Calculated properties

[PBE] Ba1 Fe2 Hf1 O6 [R3, No. 146] (remark: without LO-TO splitting): highest-frequency Γ mode without LO–TO splitting = 619 cm^-1
[PBEsol] Fe1 La4 Mn3 Si4 [Pmm2, No. 25], +1.5% equibiaxial strain in (001): volume = 19.8 Å^3/atom
[r2SCAN] rock-salt AgCl [Fm-3m], at 2 GPa: length of lattice vector a = 5.476 Å, calculated density = 5.797 g cm⁻³, average nearest-neighbor distance = 2.738 Å, d_min(Ag–first shell) = 2.738 Å, longest Ag bond length in the first coordination shell = 2.738 Å, relative volume change = -3.488 %; vs experiment: AgCl (cubic, Fm-3m) at ambient pressure: a = 5.55 Å; AgCl (face centered cubic, Fm-3m) at ambient pressure: density 5.56 g/cm³
[PBEsol] Au3 Co3 Sn2 [R3̄m, No. 166]: total magnetic moment per atom = 0.44 μB/atom